Simulation summary

We ran DFT-r2SCAN on Pb3Ti2SnO9 (space group Cm) and found that its shortest distance from Pb to its first shell of neighbours is 2.454 Å and its longest distance from Pb to its first shell of neighbours is 2.859 Å.
When Cd<sub>4</sub>Pb<sub>4</sub>S<sub>7</sub>Se (space group Cm, monoclinic) is calculated with DFT-PBEsol, the shortest distance from Pb to its first shell of neighbours is 2.796 Å and the longest distance from Pb to its first shell of neighbours is 3.224 Å.
We ran DFT-PBE on Ge<sub>2</sub>MgN<sub>4</sub>Pb (space group Cm, monoclinic) and found that its shortest distance from Pb to its first shell of neighbours is 2.332 Å and its longest distance from Pb to its first shell of neighbours is 2.420 Å.
We ran DFT-PBEsol on HgPb<sub>2</sub>Sn (space group Cm, monoclinic) and found that its shortest distance from Pb to its first shell of neighbours is 3.204 Å and its longest distance from Pb to its first shell of neighbours is 3.536 Å.
When HfO<sub>6</sub>Pb<sub>2</sub>Zr (space group R3m, rhombohedral) (ε = +1.6% along [0001], all other strain components zero) is calculated with DFT-r2SCAN (remark: doubtful), the shortest distance from Pb to its first shell of neighbours is 2.432 Å and the longest distance from Pb to its first shell of neighbours is 2.442 Å.
We ran DFT-r2SCAN on PbSi<sub>3</sub>Sn<sub>6</sub> (space group Cm, monoclinic) and found that its shortest distance from Pb to its first shell of neighbours is 2.700 Å and its longest distance from Pb to its first shell of neighbours is 2.903 Å.
When BiPb (space group C2/m, monoclinic) is calculated with DFT-PBE, the shortest distance from Pb to its first shell of neighbours is 3.155 Å and the longest distance from Pb to its first shell of neighbours is 3.412 Å.
We ran DFT-PBEsol on Pb3Sn2TiO9 (space group Pm) and found that its shortest distance from Pb to its first shell of neighbours is 2.369 Å and its longest distance from Pb to its first shell of neighbours is 2.699 Å.